First-principles data

1. non-crystalline In–Ga–Zn oxide with [In]:[Ga]:[Zn] = 10:1:1, O atom (bonded to 3 In and 1 Zn; 3.45 Å from the defect) at an O vacancy (charge 0; the missing O was bonded to 4 In; nearest metals In at 1.7 Å, In at 2.3 Å, In at 2.6 Å, In at 2.7 Å and Ga at 3.4 Å): DFT-r2SCAN (remark: not checked against measurements; a learned potential made the glass; it may ionize in a larger cell; with the core hole its sign may differ) O 1s binding energy shift in the initial-state approximation, relative to the O mean in the pristine film -0.20 eV, initial-state O 1s core-level binding energy shift relative to the same atom in the defect-free structure 0.04 eV
2. tetragonal zirconium silicate [I41/amd], point defect P_{Zr}: r²SCAN with HSE06 band edges (remark: a charge may not be stable; the carriers may be the host's own; a further charge may be stable; this method missed its lab check) q_min (lowest stable charge state) -3 e
3. Ti atom at an interstitial site inside a suspended 1T-HfS2 monolayer: r²SCAN+rVV10 (remark: a carrier spreads over the cell; the same atoms are lower as another defect; such values missed their lab check) (+/0) CTL above the VBM 1.42 eV, (+/0) CTL below the CBM 0.21 eV, (+1/0) transition level referenced to vacuum -5.29 eV
4. Pca2_1 Hf0.5Zr0.5O2 (101) slab in vacuum (8 cation layers), polar axis c, Hf and Zr in alternate planes, at +3% biaxial strain, with 1 × (OH⁻ added on the positive face and H⁺ added on the negative face) per 39 Å² cell: one-shot HSE06 on r²SCAN+rVV10 orbitals and geometries (remark: not checked against measurements; sensitive to the arrangement of H; the k-mesh can miss a band edge) ionisation energy EI on the P+ side 7.76 eV, ionisation potential at the negatively polarised face 6.10 eV, E_vac − E_CBM at the positive polar face 3.00 eV, electron affinity E_vac − EC on the side with negative bound polarization charge 1.34 eV, calculated Eg (counting any surface states) 4.76 eV
5. gas-phase reaction Ru(chd)(CO)3 → Ru(CO)3 + chd, chd: 1,3-cyclohexadiene: a collision-limit estimate on PBE0-D3(BJ) (remark: not checked against measurements) upper bound on log10(k∞/s⁻¹) at 200 °C -9.0, upper bound on log10(k∞/s⁻¹) at 300 °C -3.8, upper bound on log10(k∞/s⁻¹) at 400 °C -0.2
6. monoclinic IGZO [P2/m], Vac_{O}-N_{O} complex, cation-ordered, O sites with 2 Ga + 2 Zn (mean 2.03 Å) and 3 In + 1 Zn (mean 2.12 Å) neighbours, moment 0 μB in charge state +3 and 1 μB in charge state +2: DFT-r2SCAN (remark: one charge is never the lowest (negative U); a lower electronic state was found; the pair isn't bound at some charges; an unsure charge correction; one charge would lose its carrier to a band; from an extrapolated curve; such values missed their lab check) Franck–Condon relaxation energy in charge state +2 after a vertical transition from charge state +3 4.85 eV
7. V_O defect in amorphous In-Ga-Zn oxide, In/Ga/Zn = 3/2/1, 174-atom supercell, sample 6, EF at the CBM, referenced to ½O2: HSE06 (relaxed in HSE06) (remark: a learned potential made the glass; not checked against measurements) site-minimum formation energy, charge +2 2.01 eV, site-minimum formation energy, charge 0 2.56 eV
8. monoclinic hafnium oxide, point defect O_{i}, μ_tot(q = -1) = 1 μB, μ_tot(q = -2) = 0 μB: DFT-r2SCAN (remark: one charge is never the lowest (negative U)) mass-weighted atomic displacement between the relaxed -1 and -2 charge states 4.23 amu^½ Å, maximum ionic displacement between the -1 and -2 charge states 0.37 angstrom
9. HF2⁻ attack on a Ge(SiH3)F2-SiH3 cluster representing SiGe with Ge–Si bond rupture in aqueous medium, extra explicit waters: 3, etchant: 1 M, mechanism: associative: B3LYP-D4/C-PCM (remark: this method missed its lab check; B3LYP-D4 and ωB97M-V disagree, so the saddle may be misplaced; ωB97M-V's barriers for Ge and SiGe are far above those from measured etch rates) free energy rise between the two structures that determine the ωB97M-V barrier (25 °C) 174.5 kJ/mol
10. Si(100)-(2×1):H with one H per dimer atom, reaction Si-H* + butanal → Si-(butanal·H)*, lateral cell area 1.18 nm², under 10 Pa of gas: transition-state theory on optB88-vdW//r²SCAN+rVV10 (remark: r2SCAN+rVV10 missed its lab check on sticking probabilities) Arrhenius activation energy referenced to the adsorbed state at 250 °C 1.13 eV, log10 of the surface reaction rate constant relative to the adsorbed state, k in s⁻¹, T = 250 °C 0.7, log10 of the reverse rate constant in s⁻¹ at 250 °C -9.5, log10 of the reactive sticking coefficient at 250 °C -12.2
11. cubic nickel disilicide [Fm-3m], Si randomly substituted for Ni, 2.9 defects per 100 lattice sites, i.e. 9% of the Ni sublattice: LDA on PBEsol geometries density of states at the Fermi level 0.32 states/(eV atom)
12. non-crystalline In–Ga–Zn oxide with [In]:[Ga]:[Zn] = 2:3:1, Ga atom (bonded to 4 O; to 5 O without the defect; 2.36 Å from the defect) at an O vacancy (charge +2; the missing O was bonded to 1 In and 2 Ga; nearest metals Ga at 2.2 Å, In at 2.3 Å, Ga at 2.4 Å, Ga at 3.4 Å and Zn at 3.5 Å): HSE06 on r²SCAN geometries (remark: such values missed their lab check; a learned potential made the glass) ⁷¹Ga C_Q 9.0 MHz
13. SiH(NMe2)3 adsorbed on bare CoSi2(111), ending in a Si-Co-Si trilayer, coverage 0.91 per nm², intact: rev-vdW-DF2 (remark: not checked against measurements; at best metastable, as a reacted form is lower in r2SCAN+rVV10) adsorption energy, negative when adsorption is favourable -1.15 eV
14. clean TiN (100) facet, full inhibitor layer of 1,3-dimethylimidazol-2-ylidene (bound by IMe → C5H7N2* + ½ H2), 1.78 nm² surface unit cell, packing density 3.4 molecules/nm²: optB88-vdW//r²SCAN+rVV10 (remark: r2SCAN+rVV10 missed its lab check on layers' densities and losses) average reaction energy per molecule -1.53 eV, adsorption reaction energy of the weakest-bound molecule in the layer (negative = exothermic) -1.43 eV
15. gaseous MoO2Br, 10 Pa in 100 Pa of N2: unimolecular rate theory on CCSD(T)//PBE0-D3(BJ) (remark: the same calculation in ωB97M-V missed its lab check on main-group rates; a large T1 diagnostic) log10 of an upper bound on the summed rates of all one-step unimolecular decomposition channels in s⁻¹ at 100 °C -40.0, log10 of an upper bound on the summed rates of all one-step unimolecular decomposition channels in s⁻¹ at 200 °C -29.0, log10 of an upper bound on the summed rates of all one-step unimolecular decomposition channels in s⁻¹ at 300 °C -21.8, log10 of an upper bound on the summed rates of all one-step unimolecular decomposition channels in s⁻¹ at 400 °C -16.8
16. amorphous In-Ga-Zn oxide (In:Ga:Zn = 1:3:2), O atom (bonded to 1 In, 1 Ga and 1 Zn; 3.69 Å from the defect) at interstitial H (charge -1; as a hydroxyl; nearest metals Zn at 2.2 Å, Ga at 2.5 Å, Ga at 2.7 Å, In at 2.8 Å and Ga at 3.0 Å): DFT-r2SCAN (remark: not checked against measurements; a learned potential made the glass; it may ionize in a larger cell; metals trap two of the electrons, and in HSE06 such forms are almost never as stable as charge +1; includes a lasting rearrangement of the glass; without the cell's charged background, about 0.2 eV higher per unit of positive charge; with the core hole its sign may differ) O 1s binding energy shift in the initial-state approximation, relative to the O mean in the pristine film -0.72 eV, initial-state O 1s core-level binding energy shift relative to the same atom in the defect-free structure -0.08 eV